Simulation summary

* c-BAs, H incorporated on the As sublattice, uncharged defect, hydrogen relaxed away from the ideal site: DFT-r2SCAN distance r(H–B) to the nearest B (counting atoms neighbouring H or its initial position) 1.18 Å, H–B stretching force constant for the nearest B among the neighbors of H and of its initial site 23.0 eV/Å², distance r(H–As) to the 3 nearest As atoms adjacent to H or to its site before relaxation 2.65 Å, longitudinal force constant between H and each of the 3 nearest As atoms neighboring it or its starting site 1.1 eV/Å², distance r(H–B) for the 2nd to 4th nearest of the B atoms adjacent to H or to its site before relaxation 2.72 Å, radial force constant for the 2nd to 4th shortest H–B contacts (counting B atoms neighbouring H or its unrelaxed site) 0.4 eV/Å²
* c-BP, interstitial H, defect charge of +1: DFT-r2SCAN (remark: its structure depends on the supercell's size) distance between H and its nearest B neighbour 1.29 Å, distance between H and its nearest P neighbour 1.47 Å, distance between H and its 2nd closest neighboring P atom 2.20 Å, distance between H and its 2nd closest neighboring B atom 2.47 Å, interatomic distance r(H–B) to the 3rd closest B atom 2.49 Å